Computed values

HISS run on InBiO2 [P6_3/mmc, no. 194], (10-10) surface, film 5.8 angstroms in thickness finished: calculated energy gap = 0.00 eV